AlPd$_{8}$Fe$_{2}$(1 0 0) surface [C2/m], 6.6 Å film by PBEsol+SOC (remark: doubtful: it includes the strain energy of another functional's geometry) => surface formation energy 2.05 J/m²
ZrTiPd [I4mm], Sc substituting for Ti, 1 in 9 by GGA-PBEsol => DOS near E$_{F}$ (about ±0.4 eV) 0.814 states/eV per atom
Ru$_{3}$NbTaTi(1 1 0) surface [P4mm], 4.3 Å film by vdW-DF2 => work function 4.15 eV
VMgN$_{2}$(11-20) surface [R-3m], 7.2 Å film by SCAN+rVV10 => DOS near E$_{F}$ (about ±0.2 eV) 0.213 states/eV per atom, spin polarization near the Fermi level 65.15 %, maximum atom-resolved spin moment 1.017 μ_B
CsRb2I3Br6 [C2/m] by r²SCAN => electron effective mass m* 0.91 m_e
Zr4NbCN4 [R-3m], neutral Zr vacancy (next to 6 N), 30-atom cell by GGA-PBEsol (remark: doubtful: it relaxed to a cell whose proportions differ from the given one's by over 8%) => DOS near E$_{F}$ (about ±0.4 eV) 0.264 states/eV per atom
Sn$_{8}$PtPd$_{3}$ [Pm-3m] by r²SCAN => density 8.868 g/cm³, average nearest-neighbor distance 2.812 Å, lattice parameter a 6.496 Å, average bond length from Pt to its 8 closest atoms 2.815 Å, average bond length from Pd to its 8 closest atoms 2.812 Å
PtY$_{2}$Te(11-20) surface [R3m], 10.3 Å film by r²SCAN+SOC => DOS near E$_{F}$ (about ±0.2 eV) 0.367 states/eV per atom
CuCsF$_{3}$ [I4/mcm] by PET-MAD-S 1.6 (machine-learned potential) (remark: without LO-TO splitting) => highest optical phonon frequency at Γ 535 cm-1
Pd$_{2}$Pt$_{5}$Mg [C2/m], indium-for-palladium substitution, 1 in 8 by r²SCAN => lattice parameter a 5.547 Å, cell parameter along the b axis 5.547 Å, c-axis lattice parameter 8.395 Å, average distance from the impurity site to the 12 nearest atoms 2.816 Å, per-atom volume change ΔV/V$_{0}$ 0.915 %
ZnCu$_{2}$I$_{4}$(1 0 1) surface [I-42m], 10.6 Å film by HSE => surface formation energy 0.07 J/m²
RhNi$_{3}$La$_{2}$Ge$_{4}$ [C222], bismuth-for-germanium substitution (site 1 of 3), 1 in 12 by GAM => DOS near E$_{F}$ (about ±0.4 eV) 0.708 states/eV per atom